- reaction Co(acac)3(g) + Si2Cl6(g) + 15/2 H2(g) → CoSi2(s) + 2 CH2CO(g) + 5 C2H4(g) + CO(g) + 6 HCl(g) + 3 H2O(g), acac: acetylacetonate: optB88-vdW//rev-vdW-DF2 (remark: this method missed its lab check, putting depositions too far uphill) ΔE_rxn (electronic) 9.90 eV, free energy of reaction, ΔGr, at 200 °C and a partial pressure of 1 bar for each gas 3.46 eV, free energy of reaction, ΔGr, at 300 °C and a partial pressure of 1 bar for each gas 2.12 eV, free energy of reaction, ΔGr, at 400 °C and a partial pressure of 1 bar for each gas 0.81 eV
- reaction Rh(C2H4)2(acac)(g) + 9/2 CH3CH(CH3)OH(g) → Rh(s) + Hacac(g) + 9/2 CH3C(CH3)O(g) + 4 CH4(g), Hacac: acetylacetone (enol), acac: acetylacetonate: rev-vdW-DF2 (remark: this method missed its lab check, putting depositions too far uphill) ΔE_rxn (electronic) -1.49 eV, free energy of reaction, ΔGr, at 200 °C and a partial pressure of 1 bar for each gas -5.12 eV, free energy of reaction, ΔGr, at 300 °C and a partial pressure of 1 bar for each gas -5.76 eV, free energy of reaction, ΔGr, at 400 °C and a partial pressure of 1 bar for each gas -6.41 eV
- reaction Ru(acac)2(CO)2(g) + SiH3N(CH3)2(g) → RuSi(s) + 4/5 CH2CCCCH2(g) + CH3NCH2(g) + 2 CH3CHO(g) + 4 CO(g) + 17/5 H2(g), acac: acetylacetonate: optB88-vdW//rev-vdW-DF2 (remark: this method missed its lab check, putting depositions too far uphill) ΔE_rxn (electronic) 9.26 eV, free energy of reaction, ΔGr, at 200 °C and a partial pressure of 1 bar for each gas 1.60 eV, free energy of reaction, ΔGr, at 300 °C and a partial pressure of 1 bar for each gas 0.24 eV, free energy of reaction, ΔGr, at 400 °C and a partial pressure of 1 bar for each gas -1.13 eV
- reaction 3 Al3Ti(s) + AlH3(N(CH3)3)(g) → AlN(s) + 3 TiC(s) + 9 Al(s) + 6 H2(g): optB88-vdW//rev-vdW-DF2 (remark: this method missed its lab check, putting depositions too far uphill) ΔE_rxn (electronic) -2.82 eV, free energy of reaction, ΔGr, at 200 °C and a partial pressure of 1 bar for each gas -6.68 eV, free energy of reaction, ΔGr, at 300 °C and a partial pressure of 1 bar for each gas -7.26 eV, free energy of reaction, ΔGr, at 400 °C and a partial pressure of 1 bar for each gas -7.85 eV
- reaction MoF6(g) + SiH2I2(g) → Mo(s) + SiF4(g) + 2 HF(g) + 2 I(g): rev-vdW-DF2 (remark: this method missed its lab check, putting depositions too far uphill) ΔE_rxn (electronic) -0.13 eV, free energy of reaction, ΔGr, at 200 °C and a partial pressure of 1 bar for each gas -1.65 eV, free energy of reaction, ΔGr, at 300 °C and a partial pressure of 1 bar for each gas -1.99 eV, free energy of reaction, ΔGr, at 400 °C and a partial pressure of 1 bar for each gas -2.32 eV
- reaction Ir(acac)(CO)2(g) + N2H4(g) → Ir(s) + 1/2 C2H4(g) + 2 HCN(g) + 4 CO(g) + 7/2 H2(g), acac: acetylacetonate: RPBE//rev-vdW-DF2 (remark: this method missed its lab check, putting depositions too far uphill) ΔE_rxn (electronic) 6.10 eV, free energy of reaction, ΔGr, at 200 °C and a partial pressure of 1 bar for each gas -0.54 eV, free energy of reaction, ΔGr, at 300 °C and a partial pressure of 1 bar for each gas -1.67 eV, free energy of reaction, ΔGr, at 400 °C and a partial pressure of 1 bar for each gas -2.81 eV
- reaction Sc(N(CH3)2)3(g) + 3/2 [AlI3]2(g) + 3 H2(g) → Al3Sc(s) + 3 HCN(g) + 3 CH4(g) + 9 HI(g): r2SCAN+rVV10//rev-vdW-DF2 (remark: this method missed its lab check, putting depositions too far uphill) ΔE_rxn (electronic) 13.48 eV, free energy of reaction, ΔGr, at 200 °C and a partial pressure of 1 bar for each gas 6.05 eV, free energy of reaction, ΔGr, at 300 °C and a partial pressure of 1 bar for each gas 4.71 eV, free energy of reaction, ΔGr, at 400 °C and a partial pressure of 1 bar for each gas 3.39 eV
- reaction CoCp(CO)2(g) + 5/2 H2(g) → Co(s) + CH3CHCH2(g) + C2H4(g) + 2 CO(g): optB88-vdW//rev-vdW-DF2 (remark: this method missed its lab check, putting depositions too far uphill) ΔE_rxn (electronic) 0.81 eV, free energy of reaction, ΔGr, at 200 °C and a partial pressure of 1 bar for each gas 0.32 eV, free energy of reaction, ΔGr, at 300 °C and a partial pressure of 1 bar for each gas 0.16 eV, free energy of reaction, ΔGr, at 400 °C and a partial pressure of 1 bar for each gas 0.01 eV